DFT results

## amorphous In-Ga oxide (In:Ga = 1:2), Ga atom (bonded to 4 O; 3.84 Å from the defect) at an O vacancy holding one H (charge +1; as H on metal; the missing O was bonded to 3 Ga; nearest metals Ga at 1.6 Å, Ga at 2.8 Å, Ga at 2.9 Å, In at 3.1 Å and Ga at 3.5 Å)
LAK on r²SCAN geometries results
remark: such values missed their lab check; a learned potential made the glass
NQCC C_Q for Ga-71: 22.1 MHz

## additional titanium atom in the amorphous AlN matrix, q = +3, average of the lowest-energy sites of the cells
DFT-r2SCAN results
remark: this method missed its lab check; a learned potential made the glass; charge or spin leaves the guest in some cells
shortest interatomic distance from Ti: 1.92 Å

## bare (100) face of TiN, surface N atom (bonded to 5 Ti, and to B of the adsorbate; 0.1 Å above the adsorbate-free surface's top heavy atom) beside intact adsorbed BMe3, 0.86 nm⁻² coverage
r²SCAN ΔSCF on r²SCAN+rVV10 geometries results
remark: its lab check passed, but had no case like this
N 1s binding energy (referenced to the Fermi level, calibrated to one measured line): 397.19 eV
N 1s BE shift from the substrate signal: -0.03 eV
initial-state N 1s chemical shift referenced to the substrate signal: -0.13 eV
final-state relaxation term in BE(N 1s) − BE(substrate N 1s): 0.10 eV

## CH3O overlayer on Ir(100), supercell area of 1.19 nm²
rev-vdW-DF2 results
eΦ at an adsorbate coverage of 0.8 per nm²: 5.34 eV
Bader net charge per adsorbed species (mean) at 0.8/nm²: -0.38 e
eΦ at an adsorbate coverage of 2.5 per nm²: 4.60 eV
Bader net charge per adsorbed species (mean) at 2.5/nm²: -0.40 e
eΦ at an adsorbate coverage of 4.2 per nm²: 4.06 eV
Bader net charge per adsorbed species (mean) at 4.2/nm²: -0.41 e

## single Mg adatom at a close-packed step of Rh(100)
RPBE results
step-foot site energy referenced to the terrace: -0.386 eV

## NbN (P-6m2), gold diffusion by exchange with a vacancy, substitutional on the N site, paired with a N vacancy, chemical potentials limited by the elemental phases or spontaneous vacancy formation, competing compounds neglected
optB86b-vdW on r²SCAN geometries results
remark: the same calculation in r2SCAN missed its lab check; diffusion in real samples may be far faster
Q with thermal equilibrium vacancies (Nb-rich limit): 4.35 eV
Q with thermal equilibrium vacancies (N-rich limit): 7.03 eV

## In dangling bond (back-bonded to two P and one O) near the Al2O3/In-terminated InP(001) interface, 0.4 Å into the InP from interface 2, the lower cation-terminated (001) face of InP against Al2O3, total charge 0, reaction: In-H + H′2 → In-H′ + HH′
DFT-r2SCAN results
remark: one path at one site in one model; the products have a lower arrangement; not checked against measurements
final-state energy relative to the isolated neutral passivated site and gas-phase H2: 0.30 eV

## aqueous conversion of [Y(C2H4O7P2)(H2O)4]⁻ (capped trigonal prismatic, singlet, ligand bound by 3 phosphoryl O, protonated at alcohol O) to [Y(C2H5O7P2)(OH)(H2O)5]⁻ (square antiprismatic, singlet, ligand bound by 2 phosphoryl O, protonated at alcohol O and phosphoryl O), balanced by liquid water; ligand, in any protonation state: 1-hydroxyethane-1,1-diphosphonate
r²SCAN-D4/SMD//B3LYP-D4 with no outer waters results
remark: not checked against measurements
change in standard Gibbs free energy at 25 °C: 23.3 kJ/mol

## amorphous In-Zn mixed oxide with a molar In-to-Zn ratio of 1:3, O atom (bonded to 3 Zn; 3.11 Å from the defect) at an O vacancy (charge +2; the missing O was bonded to 2 In and 1 Zn; nearest metals In at 2.4 Å, In at 2.4 Å, Zn at 2.7 Å, Zn at 3.0 Å and Zn at 3.4 Å)
DFT-r2SCAN results
remark: such values missed their lab check; a learned potential made the glass
¹⁷O C_Q: 4.69 MHz
quadrupolar asymmetry: 0.48

## ZnO (P63mc) with Ti on 1.39% of the Zn sites (5.9×10²⁰ cm⁻³), periodic array of neutral dopants, at the undoped r2SCAN lattice, no spin-orbit coupling
LAK on r²SCAN geometries results
remark: the same calculation in HSE06 missed its lab check; the Fermi level is uncertain
Fermi energy measured from the top of the valence band: 2.615 eV
increase in the optical gap ΔEg,opt: 1.290 eV

## rutile SnO2 (P42/mnm), Mo on Sn's site, in its lowest form at each charge
DFT-HSE06 results
remark: not checked against measurements
formation energy change ΔE_form at the VBM for defect charge +2 and a -1.5% hydrostatic change in cell volume: -83 meV
formation energy change ΔE_form at the VBM for defect charge +2 and a +1.5% hydrostatic change in cell volume: 76 meV
change in defect formation energy at -2% biaxial strain in the (001) plane for charge state +2, with the Fermi level at the VBM: -140 meV
change in defect formation energy at +2% biaxial strain in the (001) plane for charge state +2, with the Fermi level at the VBM: 64 meV
change in defect formation energy at -1% strain under uniaxial stress along [100], charge state +2, Fermi level at the VBM: -17 meV
change in defect formation energy at +1% strain under uniaxial stress along [100], charge state +2, Fermi level at the VBM: 7 meV

## dried amorphous SiO2, with strained, exposed Si and 1.4 free OH per nm², Sn atom (bonded to 4 N, and to O of the surface) of intact adsorbed Sn(NMe2)4, coverage 0.69 per nm²
r²SCAN ΔSCF on r²SCAN+rVV10 geometries results
remark: not checked against measurements; one small patch, and a learned potential made the glass; the surface is metastable, as it has a lower form
core-level shift ΔEB of Sn 3d5/2 referenced to Sn bonded to 4 N in isolated TDMASn molecules: 1.37 eV
initial-state part of the Sn 3d5/2 shift (relative to Sn bonded to 4 N in gaseous Sn(NMe2)4): 2.06 eV
final-state (screening) part of the Sn 3d5/2 shift (relative to Sn bonded to 4 N in gaseous Sn(NMe2)4): -0.69 eV

## bare Cu(111), C atom (bonded to 2 F, and to 2 Cu of the surface) of intact adsorbed CF2, coverage 1.14 per nm²
RPBE ΔSCF on r²SCAN+rVV10 geometries results
remark: not checked against measurements
XPS chemical shift of C 1s vs. C bonded to 2 F in CF2(g) (adsorbate-free surface work function added): -6.91 eV

## adsorbed Sb monomer on the p(2×2) buckled-dimer phase of clean Si(100)
transition-state theory on r²SCAN+rVV10 results
remark: this method missed its lab check on barriers; the adatom is metastable, as it's lower once it enters or rearranges the surface; a lower route may have been missed; probably depends on the cell's size
per-path rate constant for hopping in the direction with the second-lowest barrier at 25 °C: 5.6e-06 s⁻¹
per-path rate constant for hopping in the direction with the second-lowest barrier at 100 °C: 0.017 s⁻¹
per-path rate constant for hopping in the direction with the second-lowest barrier at 250 °C: 160 s⁻¹
per-path rate constant for hopping in the direction with the second-lowest barrier at 400 °C: 26000 s⁻¹

## zinc-blende GaP, gallium-site tungsten, charge +1, spin 1, about Td symmetry, nucleus: P with 1 W at 2.36 Å and 3 Ga at 2.40 Å, 2.36 Å from the atom with the most spin, mean of 4 alike
DFT-HSE06 results
remark: the isotropic part lacks core polarization
³¹P A-tensor principal component of least magnitude: -46.5 MHz
intermediate-magnitude principal value of the ³¹P hyperfine tensor: -46.5 MHz
³¹P A-tensor principal component of greatest magnitude: -58.9 MHz

## TaO(OH)2–OTaO(OH)2 + H2O (aqueous Ta–O cleavage, Ta2O5 cluster model), model with 3 extra explicit waters, bond hydrolysis in pure water
ωB97M-V/SMD//B3LYP-D4 results
remark: this method missed its lab check; includes the metal's uptake of water; the metal may hold too few waters; forms with a further bridge, which can be much lower, were left out
ΔG of the reactant complex vs. separated reactants (25 °C): -94.5 kJ/mol
relative free energy of the transition state with respect to the separated reactants, Ta-O scission and H transfer at 25 °C: -38.3 kJ/mol